Computed values

[DFT-r2SCAN] PbCrIO6 in No. 149: 6s orbital population per Pb atom (occupied states) = 1.9, mean energy of the filled lead 6s states measured from the valence band edge = -5.79 eV, 6p orbital population per Pb atom (occupied states) = 0.8, mean energy of the filled lead 6p states measured from the valence band edge = -4.33 eV, 3d orbital population per Cr atom (occupied states) = 4.1, mean energy of the filled chromium 3d states measured from the valence band edge = -1.96 eV
[r2SCAN+rVV10] TlPdUSe3 in Cmcm: 5f orbital population per U atom (occupied states) = 2.9, mean energy of the filled uranium 5f states measured from the valence band edge = -1.01 eV, 4p orbital population per Se atom (occupied states) = 4.3, mean energy of the filled selenium 4p states measured from the valence band edge = -3.05 eV
[DFT-r2SCAN] Y4RuSn in No. 15: 4d orbital population per Y atom (occupied states) = 2.0, mean energy of the filled yttrium 4d states measured from the Fermi level = -1.64 eV, 4d orbital population per Ru atom (occupied states) = 7.5, mean energy of the filled ruthenium 4d states measured from the Fermi level = -2.15 eV, 5s orbital population per Sn atom (occupied states) = 1.4, mean energy of the filled tin 5s states measured from the Fermi level = -7.49 eV
[r2SCAN+rVV10] KFe4HC13O13 in No. 9: 2p orbital population per C atom (occupied states) = 2.2, mean energy of the filled carbon 2p states measured from the valence band edge = -6.27 eV, 2p orbital population per O atom (occupied states) = 4.4, mean energy of the filled oxygen 2p states measured from the valence band edge = -6.54 eV